Compound; Symmetry; observed; Method; Result
Mn5Ge2 (manganese germanide); C2/c, #15; Mn5Ge2 (κ): ordered moment = 2.02 μB (for Mn, second Mn sublattice); DFT-r2SCAN; "electronic DOS in a window of about ±0.4 eV centered on the Fermi energy 0.513 states/eV per atom; spin polarisation of the electronic states near the Fermi level -26.52 %; maximum site-projected spin moment 3.782 μ_B"
antiperovskite Sc3InN; Pm-3m; -; AM05; "reflectivity at 589 nm 52.42 %; index of refraction n for 589 nm light 4.161; extinction coefficient κ (λ = 589 nm) 2.889; index of refraction n for 193 nm light 1.153; extinction coefficient κ (λ = 193 nm) 2.024"